Simulation summary

* am-InGaZnO₄, Zn atom (neighbours O at 1.95, 1.96 and 2.00 Å; H at 1.63 Å; nearest metal Ga at 2.95 Å; 1.63 Å from the defect) at an O vacancy holding two H (charge 0; as two H on metals; the missing O was bonded to 2 Ga and 1 Zn; nearest metals Ga at 1.9 Å, Zn at 2.1 Å, Ga at 2.5 Å, Ga at 3.1 Å and Zn at 3.4 Å): HSE06 ΔSCF on r²SCAN geometries (remark: not checked against measurements; a learned potential made the glass) core-level Zn 2p binding-energy shift (relative to its element's mean in the defect-free film) 0.03 eV